Computed values

We ran TASK on an O vacancy with added N near the interface of amorphous Al2O3 on amorphous InGaZnO4 (0.6 Å into the amorphous Al2O3 from interface 1) (remark: one site in one model; shallow levels aren't counted; the passivant doesn't stay bonded at the defect; includes a wider rearrangement of the stack; a more oxidized form may be more stable; its depth differs with its charge) and found that its stable defect charge at EF − EV = 0, with EV that of a-InGaZnO4 is 5 e.
When Ga on Si's site near the interface of amorphous SiO2 on amorphous InGaZnO4 (model 2) (5.7 Å into the amorphous SiO2 from interface 1, at a site bonded to 4 O) is calculated with HSE (remark: one site in one model; shallow levels aren't counted), the stable defect charge at EF − EV = 0, with EV that of a-InGaZnO4 is 0.00 e and the equilibrium defect charge in the n-type limit, EF = EC of amorphous InGaZnO4 is -1 e.